Calculations on a chlorine adatom on nickel (111) with transition-state theory on RPBE (remark: the same calculation in r2SCAN+rVV10 missed its lab check on barriers) yield a per-path rate constant for hopping in the lowest-barrier direction at 25 °C of 2e+10 s⁻¹ and a per-path rate constant for hopping in the lowest-barrier direction at 100 °C of 5.4e+10 s⁻¹.

Calculations on Mg incorporated on the Ga sublattice (MgGa) in IGZO (R3m) (in the growth that favours it most, with chemical potentials relative to the elements of -4.85 eV for Mg and -3.76 eV for Ga) with r²SCAN with HSE06 band edges (remark: not checked against measurements) yield a formation energy E_f of the defect with charge +1 for a Fermi level at the top of the valence band of 1.55 eV, a formation energy E_f of the defect with charge -1 for a Fermi level at the top of the valence band of 2.33 eV and a midgap formation energy of 0.81 eV.

Calculations on NO adsorbed on Rh(211) with detailed balance with unit sticking on r²SCAN+rVV10//rev-vdW-DF2 (remark: the same calculation in rev-vdW-DF2 missed its lab check on binding energies; the slab's lower magnetic state isn't used) yield a log10(k_des/s⁻¹) at 200 °C of -14.3, a log10(k_des/s⁻¹) at 300 °C of -9.0 and a log10(k_des/s⁻¹) at 400 °C of -5.3.

Calculations on wurtzite AlN:Si with 6.25% cation-site substitution and 2.08% of cation sites vacant for charge compensation ((0001) film at 0% biaxial strain, one quasi-random Al44Si3N48 cell) with r²SCAN+rVV10 (remark: not checked against measurements) yield a static dielectric tensor component ε11 = ε22 at constant strain (3 ∥ c) of 7.92 and an εzz (static, z ∥ c) at constant strain of 9.31.